| crystal | symmetry | system | method | result |
|---|---|---|---|---|
| cubic OsSi (osmium monosilicide) | Pm-3m | free-standing 1.1 nm thick (111) film, conduction along [10-1] at 300 K, decomposed by atomic-sphere projection, 13 layers of atoms, each face ending in silicon | r2SCAN | share of the ballistic conductance (layer 7 from the top, Si) 3.4 % |
| Re | P63/mmc | free-standing 3.11 nm thick (10-10) film, 26 atomic layers, both faces Re-terminated and cut 0.80 Å above the next layer, 300 K, current along [1-210], by projection on atomic spheres | r2SCAN | share of the ballistic conductance (layer 19 from the top) 3.6 %; share of the ballistic conductance (layer 20 from the top) 3.8 %; share of the ballistic conductance (layer 21 from the top) 3.5 %; share of the ballistic conductance (layer 22 from the top) 3.5 %; share of the ballistic conductance (layer 23 from the top) 3.4 %; share of the ballistic conductance (layer 24 from the top) 4.3 % |